Q: What does r2SCAN+rVV10 give for a film of Th(100) (Fm-3m) on MgSe(100) (Fm-3m) (remark: this method failed a lab check: work of separation)?
A: The work of separation W_sep is 1.02 J/m².

Task: estimate the r2SCAN+rVV10 result for a bilayer of InGeTe3.
Answer: normal traction–separation stiffness 39.0 GPa/nm, interfacial shear stiffness 12.2 GPa/nm and vertical gap between the layers' outermost atomic centres 3.425 Å